Calculated properties

gaseous SnCp, name: (cyclopentadienyl)tin
functional: PBE0-D3(BJ)//ωB97X-D3(BJ)
remark: not checked against measurements
vertical ionization potential: 5.81 eV
AIE: 5.15 eV
vertical electron affinity EA_v: 0.40 eV
adiabatic electron affinity (anion optimises to a rearranged structure): 0.86 eV
vertical detachment energy of the isomerized anion: 1.23 eV

HF-mediated Si–N bond cleavage in the Si(OH)3-NHSi(OH)3 cluster model of SiN_x in water, plus 3 explicit H2O, etchant conc. 1 M, proceeding associatively
functional: LC-ωPBE-D3(BJ)/SMD//B3LYP-D4
remark: this method missed its lab check
G(reactant complex) − G(separated reactants) at 25 °C: 20.7 kJ/mol
relative Gibbs energy of TS1 (Si-F formation, 25 °C, separated reactants taken as zero): 45.3 kJ/mol
relative Gibbs energy of the intermediate adduct (25 °C, separated reactants taken as zero): -12.7 kJ/mol
ΔG(isolated reactants → transition state 2) for cleavage of the Si–N bond at 25 °C: -1.8 kJ/mol
relative Gibbs energy of the post-reaction complex (25 °C, separated reactants as zero): -36.0 kJ/mol

reaction FeH(g) + e⁻ → Fe⁺(g) + H⁻(g) + e⁻
functional: PBE0-D3(BJ)//ωB97X-D3(BJ)
remark: not checked against measurements; a ground state's spin is unsure
Eth (thermochemical, 0 K): 9.09 eV

In2O3 in the amorphous state, In atom (bonded to 5 O; 3.95 Å from the defect) at an O vacancy holding one H (charge -1; as H on metal; the missing O was bonded to 3 In; nearest metals In at 1.8 Å, In at 1.9 Å, In at 2.2 Å, In at 3.5 Å and In at 3.5 Å)
functional: HSE06 on r2SCAN geometries
remark: such values missed their lab check, which had only other elements; a learned potential made the glass; it may ionize in a larger cell; metals trap two of the electrons, and in HSE06 such forms are almost never as stable as charge +1
¹¹⁵In nuclear quadrupole coupling constant (C_Q): 237 MHz

pseudomorphic Au/Al(100), θ = 3 ML
functional: r2SCAN+rVV10
work function: 5.20 eV
shortest adlayer–Al(substrate) interatomic distance, first adlayer: 2.70 Å
surface-layer spin moment per atom, magnitude, from Hirshfeld analysis: 0.00 μB
top-layer d-band centroid relative to the Fermi energy: -3.60 eV

SiF2* on Ru(0001)
functional: rev-vdW-DF2
remark: this method missed its lab check
ΔE_ads (negative for stable adsorption): -2.76 eV
ΔEf (vs. HF(g), SiH4(g), H2(g)): -3.85 eV

gas-phase protonolysis TS for SiH3N(CH3)2 + HI → SiH3I + HN(CH3)2, step 2 of 2 along the singlet reaction coordinate
functional: ωB97X-D3(BJ)
scissile Si–N bond distance: 1.98 Å
Si-N Mayer bond order (bond broken by the reaction): 0.66
scissile H–I bond distance: 2.56 Å
H-I Mayer bond order (bond broken by the reaction): 0.08
Si–I separation for the bond created by the reaction: 2.73 Å
Mayer bond order of the Si–I bond formed in the reaction: 0.72

clean TiN(100) surface, reaction [C4H10O3P]* + Mo(cht)(CO)3 → [C4H10O3P]Mo(cht)(CO)2* + CO (Mo(cht)(CO)3 = tricarbonyl(cycloheptatriene)molybdenum) at a full inhibitor layer of butylphosphonic acid (bound by BuPO3H2 → PC4H10O3* + ½ H2; 5.6 per nm²), less one molecule per cell,, lateral cell area 1.78 nm², under 10 Pa of gas
functional: transition-state theory on optB88-vdW//r2SCAN+rVV10
remark: not checked against measurements; a higher saddle may lie on the way; a spectator ligand has slipped on or left its metal; its electronic state is in doubt; with estimated vibrations
Arrhenius activation energy at 250 °C, relative to the adsorbed state: 3.42 eV
decadic logarithm of the rate coefficient in s⁻¹ for reaction out of the adsorbed state at 250 °C: -22.1

p(2×2) asymmetric-dimer model of clean Si(100), one impact of a neutral 15 eV Ar atom, perpendicular incidence, nominal impact point 0.1 Å from the topmost Si, incidence axis 0.10 Å from Si in the top layer and 1.82 Å from Si 1.4 Å below that layer, Ts = 0 K
functional: r2SCAN molecular dynamics
remark: one trajectory, not a mean
maximum depth d_max of Ar below the topmost host atom (negative above it): -0.37 Å
shortest distance reached between the projectile and any silicon atom: 1.69 Å
energy of the most energetic Si recoil in the target: 10.10 eV

amorphous mixed oxide of indium, gallium and zinc in the atomic proportions 3:1:1, In atom (with a share of the trapped electrons; neighbours O at 2.15, 2.21, 2.27 and 2.28 Å; nearest metal In at 2.80 Å; 1.74 Å from the defect) at an O vacancy (charge 0; the missing O was bonded to 3 In; nearest metals In at 1.7 Å, In at 2.0 Å, In at 2.6 Å, Zn at 3.3 Å and In at 3.6 Å)
functional: r2SCAN meta-GGA
remark: such values missed their lab check, which had only other elements; a learned potential made the glass
¹¹⁵In nuclear quadrupole coupling constant (C_Q): -179 MHz
EFG asymmetry parameter η: 0.46

cleavage of the SiCl3–NCO bond in gas-phase SiCl3(NCO)
functional: CCSD(T)//ωB97X-D3(BJ)
remark: not checked against measurements
bond dissociation energy (BDE) at 0 K: 5.13 eV

aqueous conversion of [Zn(H2PO4)(H2O)5]⁺ (octahedral, singlet, ligand bound by 1 phosphoryl O, protonated at phosphoryl O ×2) to [Zn(H2PO4)(H2O)4]⁺ (trigonal bipyramidal, singlet, ligand bound by 1 phosphoryl O, protonated at phosphoryl O ×2), balanced by liquid water; ligand, in any protonation state: phosphate
functional: LC-ωPBE-D3(BJ)/SMD//B3LYP-D4 with no outer waters
remark: not checked against measurements
ΔG⦵ at 25 °C: 6.5 kJ/mol

amorphous mixed oxide of indium, gallium and zinc in the atomic proportions 2:1:1, Zn atom (bonded to 4 O; 2.73 Å from the defect) at interstitial H (charge -1; as a hydroxyl; nearest metals Ga at 2.4 Å, Zn at 2.5 Å, In at 2.6 Å, Zn at 2.7 Å and Ga at 3.1 Å)
functional: LAK on r2SCAN geometries
remark: such values missed their lab check; a learned potential made the glass; metals trap two of the electrons, and in HSE06 such forms are almost never as stable as charge +1; includes a lasting rearrangement of the glass
C_Q(⁶⁷Zn): -11.5 MHz

Σ25[11-2](534) STGB in BCC W
functional: DFT (PBEsol)
remark: not checked against measurements
work of separation, W_sep: 5.47 J m-2

Σ61 (650)[001] symmetric tilt grain boundary in fcc Ir
functional: r2SCAN meta-GGA
remark: this method missed its lab check
grain boundary formation energy: 1.447 J m-2
excess volume per area, ΔV/A: 0.24 Å

bond cleavage in isolated FeF2(CO)2⁻ giving FeF2(CO)⁻ + CO
functional: ωB97M-V//ωB97X-D3(BJ)
remark: not checked against measurements; a ground state's spin is unsure; spin-contaminated
dissociation energy (T = 0 K): 0.59 eV

amorphous Ga2O3 with one O atom replaced by F, at the oxygen site whose three bonds to gallium measured 1.82, 1.87 and 2.16 Å before defect formation
functional: HISS
remark: a learned potential made the glass; not checked against measurements; one site in one model
transition level (+/-) below Ec: 0.26 eV

otherwise H-terminated Si(001)-(2×1), reaction SiH3Cl(g) → SiH3* + Cl* (dissociative adsorption; SiH3 goes to the Ge atom and Cl to the Si atom) at neighbouring atoms of two dimers in one row (bare Si and bare Ge), 2.36 nm² surface cell
functional: r2SCAN+rVV10
bond distance of the new Si-Ge bond in the product state: 2.38 Å
bond distance of the new Cl-Si bond in the product state: 2.09 Å

Si44N62H26 supercell representing amorphous SiN:H with 20 at% H, reaction Si-N + H2O → Si-OH + H-N of one molecule with one Si-N bond, bond selected as typical, Si–N distance 1.76 Å, first shell of 4 N for the attacked Si and 3 Si for the leaving N, Si–N–Si angles involving the bond 120°, 122°
functional: transition-state theory on r2SCAN+rVV10
remark: not checked against measurements; the glass is a bond-switching model; may be several orders of magnitude too high; the attacked bond doesn't fully break; no tunnelling or back reaction
base-10 logarithm of the unimolecular rate constant in s⁻¹ for reaction of the pre-reactive complex at 25 °C: -22.5
log10 of the reaction rate per bond in s⁻¹ at 25 °C, in equilibrium with the gas at 1 bar: -25.9

polar Pca2₁ HfO2 containing Sm on 6.25% of cation sites together with compensating O-site vacancies on 1.56% of O sites, no applied stress, Hf30Sm2O63 quasirandom supercell (one configuration), homogeneous reversal via polar-spacer layer interchange
functional: DFT (PBEsol)
remark: the same calculation in r2SCAN+rVV10 missed its lab check; another path to the same state is lower; real films switch at far lower fields
intrinsic Ec from the steepest slope of the path (forward): 15.7 MV/cm
Ec (intrinsic, max. path slope, backward): 12.4 MV/cm

reaction HCl* + O* → OH* + Cl* on Si-terminated C49-TiSi2(021) (axes a < c < b)
functional: harmonic transition-state theory on RPBE//rev-vdW-DF2
log10 of the forward rate constant in site⁻¹ s⁻¹ at 200 °C and unit coverages: 11.1
log10 of the forward rate constant in site⁻¹ s⁻¹ at 300 °C and unit coverages: 11.2
log10 of the forward rate constant in site⁻¹ s⁻¹ at 400 °C and unit coverages: 11.2
log10 of the reverse rate coefficient in s⁻¹ per surface site at 300 °C, for unit coverages of the reacting species: 4.3

substrate-free alpha-Al2O3 film (R-3c corundum) with (01-12) orientation and 8 layers of cations, each surface loses 1 O per 24 Å² cell and gains 2 F per O lost, hkl referred to a 4.8 × 4.8 × 13.0 Å cell
functional: one-shot HSE06 on r2SCAN+rVV10 orbitals and geometries
remark: this method missed its lab check; the k-mesh can miss a band edge
mean bulk-based ionization potential (IP) of the top and bottom surfaces: 10.73 eV

unsupported 6-cation-layer HfO2 (100) slab cleaved from the centrosymmetric orthorhombic Pbcn phase, each surface loses 1 O per 30 Å² cell and gains 2 F per O lost, hkl referred to a 4.9 × 5.7 × 5.2 Å cell
functional: one-shot HSE06 on r2SCAN+rVV10 orbitals and geometries
remark: not checked against measurements; the k-mesh can miss a band edge
average ionization potential of the two surfaces: 9.46 eV
EA (average of both surfaces): 2.96 eV
calculated E_gap (counting any surface states): 6.51 eV

a-SiO2 slab with 4.1 surface OH per nm², bis(cyclopentadienyl)dimethylhafnium adsorbed on a full inhibitor layer of butylphosphonic acid (bound by BuPO3H2 + OH* → PC4H10O3* + H2O; 3.4 per nm²), less one molecule per cell,, 1.45 nm² supercell
functional: r2SCAN+rVV10
remark: not checked against measurements; one patch of a glass that a learned potential made; the slab has a lower form
ΔE_ads for the molecularly adsorbed state (negative = stable): -0.80 eV